the CaLaZn (110) surface (space group I4mm) (12.7 Å slab) was studied in SevenNet-l3i5 (machine-learned potential), where its surface energy equals 0.43 J/m2. the Pd7AlGe2 (100) surface (space group I4/mmm) (6.0 Å slab) was studied in DFT-PBEsol, where its surface energy equals 1.53 J/m2. Within DFT (r2SCAN), Ta4CN (space group C2/m) is found to have a lattice constant a of 11.16 Å, a lattice constant b of 3.098 Å and a lattice constant c of 5.369 Å. the CsRbCd2P2 (11-20) surface (space group P-3m1) (11.0 Å slab) was studied in mBEEF, where its calculated smallest direct gap equals 1.173 eV. Within M05, TlC4O2F2 (space group P-1) is found to have a calculated widest gap near the Fermi level of 4.762 eV and a calculated gap between filled and empty levels of 4.762 eV. A neutral Au-on-Nb antisite in NbAuAl (space group P-6m2) (36-atom cell) was studied in r²SCAN+D3(BJ)+SOC, where its density of states within about 0.4 eV of the Fermi level equals 0.539 states/eV per atom. the ScPtPdZn (100) surface (space group I-4m2) (8.2 Å slab) was studied in DFT-PBEsol, where its density of states within about 0.2 eV of the Fermi level equals 0.586 states/eV per atom. A free-standing 2D crystal of InSbSe (space group Pm) (thickness 1 layer) was studied in HSE06+D3, where its calculated band gap equals 2.04 eV. The (001) surface plane of rhodium diarsenide (RhAs2) (space group P21/c) (11.2 Å slab) was studied in vdW-DF-cx (remark: doubtful: it includes the strain energy of another functional's geometry), where its surface energy equals 1.38 J/m2. Ge8SnSe7 (space group P1) (pair in the close arrangement) was studied in rVV10, where its calculated gap between filled and empty levels equals 0.000 eV. Within hybrid DFT (HSE06), CaMgO6 (space group C2) is found to have an energy of mixing from CaO3 and MgO3 in the Aea2 structure of -11.11 meV/atom. Within r²SCAN+rVV10, Ga substituting for Ge (4-fold site) in GeS (space group Amm2) (1 in 12) is found to have a density of states within about 0.4 eV of the Fermi level of 0.148 states/eV per atom. Within DFT-PBEsol, a silicon-on-gallium substitution (Si_Ga) in VNiGa (space group P-6m2) (1 of 12 replaced) is found to have a density of states within about 0.4 eV of the Fermi level of 1.000 states/eV per atom. Within MACE-MPA-0 (machine-learned potential), the V2WFe (110) surface (space group Fm-3m) (6.2 Å slab) is found to have a surface energy of 2.72 J/m2. beta-CoGa was studied in vdW-DF-cx, where its density of states within about 0.4 eV of the Fermi level equals 0.628 states/eV per atom. A neutral missing selenium atom (VSe) (next to 2 Cd and 2 Zn) in Cd2HgZnSe4 (space group Amm2) (supercell size: 32 atoms) was studied in HISS, where its calculated widest gap near the Fermi level equals 1.536 eV and its calculated gap between filled and empty levels equals 1.536 eV.